Simulation summary

When monoclinic CaMnCl4 [P2/c] is calculated with r2SCAN+U+rVV10, the bulk modulus is 41 GPa.
When tetragonal ZrMoN [P4/nmm] is calculated with r2SCAN+rVV10, the bulk modulus is 262 GPa.
When orthorhombic LaAgAl2 [Cmcm] is calculated with DFT-r2SCAN, the bulk modulus is 73 GPa.
We ran DFT-r2SCAN on tetragonal ordered FeGa0.25Al0.75 [P4/mmm] and found that its bulk modulus is 141 GPa.
When rhombohedral DyTaC2 [R-3m] is calculated with DFT-r2SCAN, the bulk modulus is 225 GPa.
We ran DFT-r2SCAN on orthorhombic Na2HPO3·5H2O [Pmn21] and found that its bulk modulus is 31 GPa.
When monoclinic Ag2Ga2SeS3 [C2] is calculated with r2SCAN+rVV10, the bulk modulus is 67 GPa.
When orthorhombic CuGeAsTe [Pmn21] is calculated with DFT-r2SCAN, the bulk modulus is 63 GPa.
We ran DFT-r2SCAN on tetragonal ordered Cs0.75Rb0.25O2 [I-42m] and found that its bulk modulus is 16 GPa.
When chalcopyrite CuAlS2 is calculated with r2SCAN+rVV10, the bulk modulus is 91 GPa. When CuAlS2 (I-42d) is measured, the bulk modulus is 94 GPa (chalcopyrite).
We ran r2SCAN+rVV10 on rhombohedral Bi2TeSe2 [R3m] and found that its bulk modulus is 32 GPa.
We ran r2SCAN+rVV10 on orthorhombic Sc3Ga5 [Pnma] and found that its bulk modulus is 89 GPa.